{"compound": "hexagonal MoTe2(0001)/monoclinic ZnSiO3(110) interface", "method": "r2SCAN+rVV10", "interface separation energy [J/m^2]": 0.402, "smallest cross-interface atomic separation [Å]": 2.93, "interface dipole barrier [eV]": -0.658}
{"compound": "orthorhombic YF3(101)/tetragonal CaMoO4(112) interface", "method": "r2SCAN+rVV10", "interface separation energy [J/m^2]": 0.863, "smallest cross-interface atomic separation [Å]": 2.29, "interface dipole barrier [eV]": 0.472}
{"compound": "HfO2(010) [Pbca]/orthorhombic AlGaN2(100) [wurtzite (11-20)] interface", "method": "r2SCAN+rVV10", "interface separation energy [J/m^2]": 4.65, "smallest cross-interface atomic separation [Å]": 1.78, "interface dipole barrier [eV]": 0.742}
{"compound": "CsCl-type NdZn(111)/rhombohedral InF3(0001) interface", "method": "r2SCAN+rVV10", "remark": "this method failed a lab check: work of separation", "interface separation energy [J/m^2]": 2.87}
{"compound": "hcp Er(10-10)/hexagonal BN(0001) interface", "method": "r2SCAN+rVV10", "remark": "this method failed a lab check: work of separation", "interface separation energy [J/m^2]": 0.419}
{"compound": "Fm-3m LiI(110) on I-42d CuInS2(101)", "method": "r2SCAN+rVV10", "interface separation energy [J/m^2]": 0.594, "smallest cross-interface atomic separation [Å]": 2.35, "interface dipole barrier [eV]": -1.01}
{"compound": "hexagonal Ti(10-11)/cubic AlAs(110) interface", "method": "r2SCAN+rVV10", "remark": "this method failed a lab check: work of separation", "interface separation energy [J/m^2]": 2.55}
{"compound": "cubic NaCl(100)/tetragonal AgGaS2(110) interface, lattice match 2", "method": "r2SCAN+rVV10", "interface separation energy [J/m^2]": 0.311, "smallest cross-interface atomic separation [Å]": 2.44, "interface dipole barrier [eV]": -1.15}
{"compound": "rock-salt KF(100)/tetragonal K2HgO2(001) interface", "method": "r2SCAN+rVV10", "interface separation energy [J/m^2]": 0.636, "smallest cross-interface atomic separation [Å]": 2.54, "interface dipole barrier [eV]": 0.986}
{"compound": "matlockite-type PbBrF(001)/SiC(110) [F-43m] interface", "method": "r2SCAN+rVV10", "interface separation energy [J/m^2]": 0.315, "smallest cross-interface atomic separation [Å]": 2.63, "interface dipole barrier [eV]": -0.685}
{"compound": "hexagonal Nb2AlC(10-10)/rhombohedral BaSiF6(11-20) interface", "method": "r2SCAN+rVV10", "remark": "this method failed a lab check: work of separation", "interface separation energy [J/m^2]": 0.308}
{"compound": "rhombohedral SrCN2(11-20)/orthorhombic Zn2SnO4(100) [spinel (110)] interface", "method": "r2SCAN+rVV10", "interface separation energy [J/m^2]": 1.37, "smallest cross-interface atomic separation [Å]": 1.90, "interface dipole barrier [eV]": -0.686}
{"compound": "cubic TiN(100)/cubic Ir(110) interface, lattice match 2", "method": "r2SCAN+rVV10", "interface separation energy [J/m^2]": 3.24, "smallest cross-interface atomic separation [Å]": 2.21, "ΔΦ (film relative to the substrate) [eV]": -2.26}
{"compound": "cubic HfN(100)/tetragonal Hf2Si(001) interface", "method": "r2SCAN+rVV10", "interface separation energy [J/m^2]": 3.46, "smallest cross-interface atomic separation [Å]": 2.22, "ΔΦ (film relative to the substrate) [eV]": -2.13}
{"compound": "fcc Pt(110)/α-Mg3Sb2(10-11) interface", "method": "r2SCAN+rVV10", "remark": "this method failed a lab check: work of separation", "interface separation energy [J/m^2]": 3.12}
{"compound": "tetragonal BiOCl(001)/orthorhombic CaTiO3(010) interface", "method": "r2SCAN+rVV10", "interface separation energy [J/m^2]": 0.522, "smallest cross-interface atomic separation [Å]": 2.75, "interface dipole barrier [eV]": -0.779}
{"compound": "cubic NaF(100)/γ-AgI(100) interface", "method": "r2SCAN+rVV10", "interface separation energy [J/m^2]": 0.202, "smallest cross-interface atomic separation [Å]": 2.61, "interface dipole barrier [eV]": -0.885}
{"compound": "cubic NaCl(100)/antifluorite Li2O(111) interface, lattice match 2", "method": "r2SCAN+rVV10", "interface separation energy [J/m^2]": 0.256, "smallest cross-interface atomic separation [Å]": 2.53, "interface dipole barrier [eV]": 0.186}
{"compound": "orthorhombic Ba2ZnSb2(011)/orthorhombic Ca2SnO4(010) interface", "method": "r2SCAN+rVV10", "interface separation energy [J/m^2]": 1.21, "smallest cross-interface atomic separation [Å]": 1.95, "interface dipole barrier [eV]": -1.02}
{"compound": "I4/mmm In(110) on I-42d MgSiAs2(101), fit 2", "method": "r2SCAN+rVV10", "remark": "this method failed a lab check: work of separation", "interface separation energy [J/m^2]": 0.982}
{"compound": "cubic GaP(110)/rhombohedral ZnSnF6(01-12) interface", "method": "r2SCAN+rVV10", "interface separation energy [J/m^2]": 0.667, "smallest cross-interface atomic separation [Å]": 1.98, "interface dipole barrier [eV]": -1.55}
{"compound": "P63/mmc Ru(10-11) on I41/amd ZrSiO4(110)", "method": "r2SCAN+rVV10", "remark": "this method failed a lab check: work of separation", "interface separation energy [J/m^2]": 1.46}
{"compound": "cubic ScPt3(100)/zinc-blende ZnTe(100) interface", "method": "r2SCAN+rVV10", "remark": "this method failed a lab check: work of separation", "interface separation energy [J/m^2]": 2.09}
{"compound": "hexagonal Na3Sb(10-11)/orthorhombic GeAsSe(001) interface", "method": "r2SCAN+rVV10", "interface separation energy [J/m^2]": 0.450, "smallest cross-interface atomic separation [Å]": 2.82, "interface dipole barrier [eV]": -1.65}